Computed values

pair of neutral Ru atoms in vacuum, lowest electronic state found, relative to the separate atoms by scalar-relativistic PBE0 (remark: not checked against measurements) -> interaction energy at a separation of 0.7 Å 927.9 eV, interaction energy at a separation of 0.8 Å 535.7 eV, interaction energy at a separation of 0.9 Å 310.7 eV, interaction energy at a separation of 1 Å 183.4 eV, interaction energy at a separation of 1.1 Å 108.7 eV, interaction energy at a separation of 1.2 Å 63.67 eV
isolated Be⁰–Rb⁰ atom pair, lowest electronic state found, relative to the separate atoms by scalar-relativistic CCSD(T) (remark: not checked against measurements) -> interaction energy at a separation of 0.35 Å 935.3 eV, interaction energy at a separation of 0.4 Å 676.7 eV, interaction energy at a separation of 0.45 Å 495.9 eV, interaction energy at a separation of 0.5 Å 370.6 eV, interaction energy at a separation of 0.6 Å 220.5 eV, interaction energy at a separation of 0.7 Å 141.8 eV
an isolated pair of neutral Nb and W atoms, lowest electronic state found, relative to the separate atoms by scalar-relativistic LDA (remark: not checked against measurements) -> interaction energy at a separation of 0.8 Å 601.6 eV, interaction energy at a separation of 0.9 Å 354.8 eV, interaction energy at a separation of 1 Å 209.7 eV
pair of neutral Cl atoms in vacuum, lowest electronic state found, relative to the separate atoms by scalar-relativistic PBE0 (remark: not checked against measurements) -> interaction energy at a separation of 1.6 Å 0.413 eV, interaction energy at a separation of 1.8 Å -2.111 eV, interaction energy at a separation of 2 Å -2.578 eV
isolated C⁰–Sn⁰ atom pair, lowest electronic state found, relative to the separate atoms by scalar-relativistic CCSD(T) (remark: not checked against measurements) -> interaction energy at a separation of 0.15 Å 9864.4 eV, interaction energy at a separation of 0.2 Å 5780.0 eV, interaction energy at a separation of 0.25 Å 3610.1 eV, interaction energy at a separation of 0.3 Å 2366.4 eV, interaction energy at a separation of 0.35 Å 1628.3 eV, interaction energy at a separation of 0.4 Å 1169.2 eV
isolated Na⁰–Tc⁰ atom pair, lowest electronic state found, relative to the separate atoms by scalar-relativistic PBE0 (remark: not checked against measurements) -> interaction energy at a separation of 0.2 Å 8863.5 eV, interaction energy at a separation of 0.25 Å 5468.9 eV, interaction energy at a separation of 0.3 Å 3559.3 eV, interaction energy at a separation of 0.35 Å 2439.4 eV, interaction energy at a separation of 0.4 Å 1747.0 eV, interaction energy at a separation of 0.45 Å 1283.5 eV
isolated Ca⁰–Fe⁰ atom pair, lowest electronic state found, relative to the separate atoms by scalar-relativistic MP2 (remark: not checked against measurements) -> interaction energy at a separation of 1.6 Å 2.844 eV, interaction energy at a separation of 2 Å 0.567 eV, interaction energy at a separation of 2.2 Å 0.043 eV
isolated Ga⁰–I⁰ atom pair, lowest electronic state found, relative to the separate atoms by scalar-relativistic Hartree-Fock (remark: not checked against measurements) -> interaction energy at a separation of 1.3 Å 51.49 eV, interaction energy at a separation of 1.4 Å 34.46 eV, interaction energy at a separation of 1.5 Å 22.85 eV, interaction energy at a separation of 1.6 Å 14.80 eV, interaction energy at a separation of 1.8 Å 5.231 eV, interaction energy at a separation of 2 Å 0.598 eV
isolated Cr⁰–Y⁰ atom pair, lowest electronic state found, relative to the separate atoms by scalar-relativistic MP2 (remark: not checked against measurements) -> interaction energy at a separation of 0.35 Å 4320.7 eV, interaction energy at a separation of 0.4 Å 2973.7 eV, interaction energy at a separation of 0.45 Å 2129.7 eV, interaction energy at a separation of 0.5 Å 1564.1 eV, interaction energy at a separation of 0.6 Å 885.8 eV, interaction energy at a separation of 0.7 Å 522.2 eV
an isolated pair of neutral Te and Xe atoms, lowest electronic state found, relative to the separate atoms by scalar-relativistic r²SCAN (remark: not checked against measurements) -> interaction energy at a separation of 0.35 Å 10051.5 eV, interaction energy at a separation of 0.4 Å 7052.1 eV, interaction energy at a separation of 0.45 Å 5068.4 eV, interaction energy at a separation of 0.5 Å 3743.2 eV, interaction energy at a separation of 0.6 Å 2091.5 eV, interaction energy at a separation of 0.7 Å 1252.9 eV
an isolated pair of neutral Br and Ba atoms, lowest electronic state found, relative to the separate atoms by scalar-relativistic MP2 (remark: not checked against measurements) -> interaction energy at a separation of 1.8 Å 12.01 eV, interaction energy at a separation of 2 Å 3.721 eV, interaction energy at a separation of 2.2 Å -0.612 eV, interaction energy at a separation of 2.4 Å -2.784 eV
pair of neutral Sc atoms in vacuum, lowest electronic state found, relative to the separate atoms by scalar-relativistic MP2 (remark: not checked against measurements) -> interaction energy at a separation of 0.6 Å 536.7 eV, interaction energy at a separation of 0.7 Å 318.4 eV, interaction energy at a separation of 0.8 Å 187.9 eV, interaction energy at a separation of 0.9 Å 118.6 eV, interaction energy at a separation of 1 Å 78.80 eV, interaction energy at a separation of 1.1 Å 51.51 eV